DFT results

Calculations on the polar Pca2₁ phase of ZrO2 with 3.12 cat.% Ba and compensating vacancies on 1.56% of O sites ((001) layer biaxially strained by -2%, one Zr31BaO63 quasirandom cell, no configurational averaging) with r²SCAN+rVV10 yield an average effective coordination number of Ba of 6.9, an average bond length of Ba of 2.586 Å, an average effective coordination number of Zr of 6.7, an average bond length of Zr of 2.129 Å, an average effective coordination number of O of 3.3 and an average bond length of O of 2.128 Å.

Calculations on polar orthorhombic (Pca21) HfO2 with Ba on 3.12% of the cation sites and compensating vacancies on 1.56% of the O sites ((001) film at +1% biaxial strain, one quasi-random Hf31BaO63 cell) with r²SCAN+rVV10 yield an average effective coordination number of Ba of 7.0, an average bond length of Ba of 2.599 Å, an average effective coordination number of Hf of 6.6, an average bond length of Hf of 2.135 Å, an average effective coordination number of O of 3.3 and an average bond length of O of 2.135 Å.